## Ru$_{2}$PtGa$_{4}$ in No. 139, Ir-on-Pt substitution, 1 out of 4
MACE-MPA-0 (machine-learned potential) results
substitution energy E$_{sub}$: 0.2 eV

## TiPd$_{5}$Sb in No. 123, Pb-on-Sb substitution, 1 out of 4
hybrid DFT (HSE06) results
substitution energy E$_{sub}$: 0.5 eV

## antiperovskite Ni$_{3}$ZnC, Ge-on-C substitution, 1 out of 8
vdW-DF3-opt2 results
remark: doubtful: it includes the strain energy of another functional's geometry
substitution energy E$_{sub}$: 1.2 eV

## Ti$_{6}$NbMoC$_{4}$ in No. 160, Pb-on-Ti substitution (site 1 of 2), 1 out of 12
hybrid DFT (HSE06) results
substitution energy E$_{sub}$: 3.7 eV

## Hf$_{4}$Zr$_{3}$C$_{3}$N$_{4}$ in No. 8, P-on-C substitution (site 2 of 3), 1 out of 9
SevenNet-l3i5 (machine-learned potential) results
substitution energy E$_{sub}$: 0.3 eV

## Ba2YB2O6Cl in P21/m, Sr substituting for Y, 1 in 4
hybrid DFT (HSE06) results
remark: doubtful: it includes the strain energy of another functional's geometry
substitution energy E$_{sub}$: 5.2 eV

## Cr$_{2}$AlC in No. 160, vanadium-on-Cr substitution (site 2 of 2), 1 out of 14
OFR2 results
substitution energy E$_{sub}$: -0.8 eV

## hexagonal MoTe$_{2}$, Ir-on-Mo substitution, 1 out of 8
DFT (LDA) results
remark: doubtful: it includes the strain energy of another functional's geometry
substitution energy E$_{sub}$: 1.8 eV

## Ruddlesden-Popper Ba2SnO4 in I4/mmm, Ti substituting for Sn, 1 in 5
hybrid DFT (HSE06) results
substitution energy E$_{sub}$: -4.8 eV

## ordered In$_{0.5}$Ga$_{0.5}$S$_{0.5}$Se$_{0.5}$ in No. 12, Pb-on-Ga substitution, 1 out of 6
r2SCAN+D3(BJ) results
substitution energy E$_{sub}$: 0.9 eV

## Rh4NiZnIn2 in P4/mmm, Ag substituting for Zn, 1 in 4
BEEF-vdW results
remark: doubtful: it includes the strain energy of another functional's geometry
substitution energy E$_{sub}$: 1.3 eV

## Zr$_{6}$RhSb$_{2}$ in No. 157, Pb-on-Sb substitution, 1 out of 6
hybrid DFT (HSE06) results
remark: doubtful: it includes the strain energy of another functional's geometry
substitution energy E$_{sub}$: 1.5 eV

## TaS$_{2}$ in No. 166, Ru-on-Ta substitution, 1 out of 8
hybrid DFT (HSE06) results
remark: doubtful: it includes the strain energy of another functional's geometry
substitution energy E$_{sub}$: 1.0 eV

## ordered HfSb$_{0.25}$As$_{0.5}$P$_{0.25}$ in No. 187, Pb-on-Sb substitution, 1 out of 4
mBEEF results
remark: doubtful
substitution energy E$_{sub}$: 1.2 eV

## antiferroelectric PbZrO$_{3}$, Sn-on-Pb substitution (8-fold site), 1 out of 8
DFT (PBEsol) results
substitution energy E$_{sub}$: 0.1 eV

## BaSbGaS4 in P21/m, Zn substituting for Ga, 1 in 4
DFT (r2SCAN) results
remark: doubtful: it includes the strain energy of another functional's geometry
substitution energy E$_{sub}$: 1.6 eV

## ZnC$_{2}$O$_{4}$ in No. 14, Ag-on-Zn substitution, 1 out of 4
rVV10 results
substitution energy E$_{sub}$: 3.2 eV

## ordered Ga$_{0.875}$Al$_{0.125}$Sb in No. 8, Cd-on-Ga substitution (site 5 of 7), 1 out of 21
PBEsol+D3 results
remark: doubtful: it includes the strain energy of another functional's geometry
substitution energy E$_{sub}$: 0.7 eV

## coloradoite (HgTe), Bi-on-Hg substitution, 1 out of 16
PET-OMat-S (machine-learned potential) results
substitution energy E$_{sub}$: 0.5 eV

## RbTe in No. 55, Sr-on-Rb substitution, 1 out of 16
r2SCAN+D4 results
substitution energy E$_{sub}$: -0.3 eV

## Ba$_{2}$SrSn$_{2}$Sb$_{4}$ in No. 12, Ge-on-Sb substitution (7-fold site), 1 out of 16
DFT (LDA) results
remark: doubtful: it includes the strain energy of another functional's geometry
substitution energy E$_{sub}$: 0.1 eV

## HgGa$_{2}$Se$_{3}$Te in No. 1, Li-on-Hg substitution, 1 out of 5
r2SCAN+D3(BJ)-ATM results
remark: doubtful: it includes the strain energy of another functional's geometry
substitution energy E$_{sub}$: -0.9 eV

## RbAgC$_{2}$ in No. 123, Sr-on-Rb substitution, 1 out of 8
PBEsol+D3(BJ) results
remark: doubtful: it includes the strain energy of another functional's geometry
substitution energy E$_{sub}$: -0.8 eV

## Mg$_{5}$Al$_{9}$ in No. 166, Zn-on-Al substitution (site 1 of 3), 1 out of 36
SG4 results
substitution energy E$_{sub}$: -0.2 eV